DFT results

crystal; symmetry; case; lab value; theory; remark; result
ordered InGa₀.₅Al₀.₅O₃; P-6m2, #187; constrained to the Sc₂GaAlO₆ lattice; -; PBEsol; doubtful; hole mass (harmonic mean over directions) 1.691 m_e
Ba1 Cl6 Sr2; P-6, #174; (0001) biaxial strain, ε∥ = -4.5%, ε⊥ = 0; -; BLYP; doubtful; hole mass (harmonic mean over directions) 1.234 m_e
Sc6AlN7; C2/m; -; -; r2SCAN+rVV10; -; hole mass (harmonic mean over directions) 0.380 m_e
Cu1 S3 Ta1; Pnma, #62; -1.5% [001] uniaxial strain; -; PBEsol; doubtful; hole mass (harmonic mean over directions) 2.082 m_e
Bi2 Ga1 O6 Sc1; R3, #146; -; -; PBE; doubtful; hole mass (harmonic mean over directions) 1.743 m_e
O7 Sc3 Ta1; C222₁, #20; (001)-plane biaxial strain: +1%; -; PBE; doubtful; hole mass (harmonic mean over directions) 1.661 m_e
ordered GeS₀.₅Se₀.₂₅Te₀.₂₅; Pm, #6; (001)-plane biaxial strain: +1%; -; LDA; -; hole mass (harmonic mean over directions) 0.823 m_e
Ga1 In1 N3 Y1; C2/m, #12; at a pressure of 6 GPa; -; LAK; -; hole mass (harmonic mean over directions) 0.675 m_e
Al1 As1 B1 N1; P-6m2, #187; -; -; RPBE+D3; -; hole mass (harmonic mean over directions) 0.162 m_e
Hf2 K1 La1 O6; P4/mmm, #123; -; -; PBEsol; doubtful; hole mass (harmonic mean over directions) 1.557 m_e
Sc2AlN3; C2/m; -; -; PBE; -; "hole mass (harmonic mean over directions) 0.328 m_e; shear modulus (Hill average) 154.5 GPa; Young's modulus (Hill average) 370.3 GPa; Poisson's ratio (Hill average) 0.198; longitudinal speed of sound in a polycrystal 9.954 km/s"
8H-carborundum; -; -1.5% [0001] uniaxial strain; unstrained SiC (α, P63mc): hole mass 1 m_e (weighted average); LDA; -; "hole mass (harmonic mean over directions) 0.530 m_e; energy relative to the unstrained cell 4.019 meV/atom; uniaxial stress, positive in tension -8.509 GPa"
ordered In₀.₂₅Ga₀.₇₅Te₀.₃₇₅Se₀.₆₂₅; P3m1, #156; at a pressure of 2 GPa; -; PBE+D3(BJ); -; hole mass (harmonic mean over directions) 0.106 m_e
AlN (aluminium nitride); P6₃/mmc, #194; at a pressure of 1.5 GPa; -; WC; -; hole mass (harmonic mean over directions) 1.795 m_e
Ga1 N2 Y1; P3m1, #156; -; -; PBEsol; doubtful; hole mass (harmonic mean over directions) 1.691 m_e
Cl3 Ge2 Mg2 N3; R3, #146; -; -; r2SCAN; -; hole mass (harmonic mean over directions) 1.373 m_e
La1 Lu1 O7 Si2; C2, #5; [100]–[010] shear strain: +4.5%; -; r2SCAN; doubtful; hole mass (harmonic mean over directions) 1.978 m_e
cubic perovskite calcium hafnium oxide; -; at a pressure of 6 GPa; -; LDA; doubtful; hole mass (harmonic mean over directions) 1.182 m_e
ordered Al₀.₅In₀.₅GaO₃; R3, #146; -; -; r2SCAN; -; hole mass (harmonic mean over directions) 1.698 m_e
YCrO₃ (yttrium orthochromite); Pnma, #62; (100)-plane biaxial strain: +2%; unstrained YCrO3 (Pnma): ordered moment 2.96 μB (for Cr, 4.2 K); revTPSS; not the ground state; "hole mass (harmonic mean over directions) 2.667 m_e; largest spin moment on one atom 2.775 μB"
fluorite hafnium(IV) oxide; -; -; -; SCAN; -; hole mass (harmonic mean over directions) 0.704 m_e
ordered In₀.₅Al₁.₅O₃; Pm, #6; -; -; mBJ; doubtful; hole mass (harmonic mean over directions) 3.158 m_e
LuAgV4O12; P-1; +0.5% biaxial strain in the (001) plane; -; PBEsol; doubtful; hole mass (harmonic mean over directions) 7.691 m_e
O6 Sn1 Sr2 Ti1; I4/m, #87; -; -; PBE; doubtful; hole mass (harmonic mean over directions) 1.723 m_e
C1 O4 Ti1; F-43m, #216; -; -; WC; doubtful; hole mass (harmonic mean over directions) 1.560 m_e
ordered Mg₂Ge₀.₅Si₀.₅O₄; C2/m, #12; -; -; PBE; doubtful; hole mass (harmonic mean over directions) 3.236 m_e
ordered Ga₀.₇₅Al₀.₂₅P₀.₇₅As₀.₂₅; Cm, #8; -3% [010] uniaxial strain; -; WC; -; "hole mass (harmonic mean over directions) 0.195 m_e; energy relative to the unstrained cell 7.890 meV/atom; uniaxial stress, positive in tension -4.000 GPa"
O6 Sc2 Sr1 Zr1; R32, #155; -; -; PBEsol; -; hole mass (harmonic mean over directions) 0.840 m_e
ordered SnSe₀.₅Te₀.₅; Pmn2₁, #31; -; -; r2SCAN; -; hole mass (harmonic mean over directions) 0.193 m_e
ordered AlTe₀.₂₅Se₀.₆₂₅S₀.₁₂₅; Pm, #6; -; -; PBE+D3(BJ); -; hole mass (harmonic mean over directions) 0.411 m_e
ordered Hf₀.₅Zr₀.₅Cl₄; P2, #3; (001)-plane biaxial strain: -0.75%; -; GLLB-SC; doubtful; hole mass (harmonic mean over directions) 1.925 m_e
Ge2SbScSe5; P3m1; -; -; vdW-DF-C09; -; hole mass (harmonic mean over directions) 0.406 m_e